Simulation summary

## Ta interstitial in a-Ta39Al14N47, relaxed from the largest voids, mean over sites
RPBE on r2SCAN geometries results
remark: not checked against measurements; a learned potential made the glass
solution energy (against bulk Ta): 1.34 eV

## amorphous indium-gallium oxide (3:1 In:Ga), O atom (bonded to 4 In; 3.38 Å from the defect) at an O vacancy holding one H (charge +1; as H on metal; the missing O was bonded to 3 In and 1 Ga; nearest metals Ga at 1.8 Å, In at 2.2 Å, In at 2.3 Å, In at 2.8 Å and Ga at 3.4 Å)
LAK on r2SCAN geometries results
remark: such values missed their lab check; a learned potential made the glass
quadrupole coupling C_Q of ¹⁷O: -2.21 MHz

## BeSe (F-43m)
DFT-r2SCAN results
Bader charge of Se (on the site beside 4 Be): -1.62 e
Bader charge of Be (on the site beside 4 Se): 1.62 e

## regular Si–O bond near the SiO2/4H-SiC interface on the polar faces, model 3, 0.2 Å into the amorphous SiO2 from interface 1, the Si face, (0001), of 4H-SiC against SiO2, total charge 0, reaction: Si-O + H2 → Si-H + H-O
RPBE results
remark: one path at one site in one model; not checked against measurements
energy of the initial state relative to the neutral site alone and H2 in the gas: 0.36 eV
energy of the transition state relative to the neutral site alone and H2 in the gas: 2.29 eV
energy of the final state relative to the neutral site alone and H2 in the gas: 0.38 eV

## amorphous indium-zinc oxide (1:2 In:Zn), O atom (neighbours Zn at 1.93 Å (which has 3 O), Zn at 2.01 Å (4 O), In at 2.18 Å (6 O), In at 2.20 Å (5 O); 2.59 Å from the defect) at an O vacancy (charge +2; the missing O was bonded to 3 In and 1 Zn; nearest metals In at 2.2 Å, Zn at 2.2 Å, In at 2.5 Å, In at 2.5 Å and Zn at 3.2 Å), 1 eV broadening, energy scale calibrated to ZnO's measured peak
LAK with a full core hole on r2SCAN geometries results
remark: such values missed their lab check; a learned potential made the glass; includes a lasting rearrangement of the glass
onset of the O K-edge absorption (where the cross-section reaches 0.25 Mb): 531.59 eV
centroid of the O K-edge absorption (over 528 to 548 eV): 538.34 eV
peak energy of the O K-edge absorption (1st of 2 peaks): 533.9 eV
peak energy of the O K-edge absorption (2nd of 2 peaks): 537.2 eV

## aqueous cleavage of the Si-O bond of Si(OH)F2-OH by two HF, 3 further explicit waters, etchant at 1 mol/L, its parts already together, associative path
ωB97M-V/C-PCM//B3LYP-D4 results
remark: this method missed its lab check
Gibbs energy of the reactant complex relative to the separated reactants (25 °C): 20.9 kJ/mol
Gibbs energy of the first transition state relative to the separated reactants (Si-F forms and 2 H transfers, 25 °C): 51.8 kJ/mol
Gibbs energy of the first intermediate relative to the separated reactants (adduct, 25 °C): 19.5 kJ/mol
Gibbs energy of the second intermediate relative to the separated reactants (adduct, 25 °C): 13.5 kJ/mol
Gibbs energy of the third transition state relative to the separated reactants (Si-O breaks, 25 °C): 34.4 kJ/mol
Gibbs energy of the product complex relative to the separated reactants (25 °C): -5.7 kJ/mol

## BAs (F-43m) with Si on 3.12% of the As sites (1.1×10²¹ cm⁻³), periodic array of neutral dopants, at the undoped r2SCAN lattice, no spin-orbit coupling
TASK on r2SCAN geometries results
remark: the same calculation in HSE06 missed its lab check
calculated change in the band gap (undoped host with as many holes in jellium): 0.020 eV
optical effective mass (undoped host with as many holes in jellium): 0.312 m_e
unscreened plasma energy (undoped host with as many holes in jellium): 2.25 eV

## N2H4* → NH2NH* + H* on Ru(0001) with 1.3 1,5-cyclooctadiene molecules per nm² preadsorbed, 1.59 nm² cell, cod: 1,5-cyclooctadiene
r2SCAN+rVV10//rev-vdW-DF2 results
remark: the same calculation in rev-vdW-DF2 missed its lab check on clean surfaces' barriers; any barrier to entering the layer is left out
energy of the transition state relative to the gas-phase reactant: -0.60 eV

## Rh (Fm-3m), substrate-free layer, 3.08 nm thick, parallel to the (111) plane, 14 atomic layers, with 8 O atoms/nm² adsorbed in an ordered layer on the top face, 300 K, current along [1-21]
PBEsol on rescaled r2SCAN geometries results
remark: not checked against measurements
ballistic conductance per width (Fermi level shifted by -0.2 eV): 64.8 G₀/nm
ballistic conductance per width (Fermi level shifted by -0.1 eV): 64.9 G₀/nm
ballistic conductance per width (Fermi level shifted by +0.1 eV): 61.8 G₀/nm
ballistic conductance per width (Fermi level shifted by +0.2 eV): 62.6 G₀/nm

## AlN(10-10), with one F on each top Al and one H on each top N, after replacing 4.3 N per nm² by 3 F each, 0.93 nm² cell
r2SCAN+rVV10 results
remark: a rebuilt layer, which a real surface needn't reach
highest occupied level of the slab's upper half (relative to vacuum): -8.13 eV
lowest unoccupied level of the slab's upper half (relative to vacuum): -3.67 eV

## surface dissociation step RuH2(PF3)4* + * → RuH(PF3)4* + H* on Al/Ru-terminated RuAl(110)
harmonic transition-state theory on rev-vdW-DF2 results
remark: this method missed its lab check on barriers; an earlier saddle may be higher; further bonds break past the saddle
log10 of the backward rate constant in s⁻¹ (300 °C, per site at unit coverages): -3.3
log10 of the reaction probability per collision from the gas (300 °C): 0.0

## the gas-phase dissociative electron attachment e⁻ + Pt(NH2)(acac) → Pt(NH2)⁻ + acac, acac: acetylacetonato
PBE0-D3(BJ)//ωB97X-D3(BJ) results
remark: not checked against measurements
thermochemical threshold energy at 0 K: 2.16 eV